DFT results

| Compound | Case | Theory | Remark | Migration barrier of the lowest-energy single hop, relative to its starting site [eV] | Solution energy at the easiest hop's saddle against bulk Zn [eV] |
|---|---|---|---|---|---|
| an extra Zn atom in amorphous Ti35Al15N50 | relaxed from the largest voids, mean over sites | RPBE on r2SCAN geometries | the same calculation in r2SCAN missed its lab check; a learned potential made the glass; single hops understate the barrier to diffusion | 1.20 | 2.66 |